With r2SCAN+rVV10, we obtain for an unsupported 4-cation-layer ZrO2 (110) slab cleaved from the monoclinic P21/c phase (clean surface) (remark: not checked against measurements) a diagonal component of the surface stress tensor along the 5.29 Å cell edge (tension positive) of -2.35 N/m, an in-plane surface stress normal to the 5.29 Å lattice vector (positive = tensile) of 2.20 N/m and a magnitude of the shear component of the surface stress along the 5.29 Å axis of 0.18 N/m.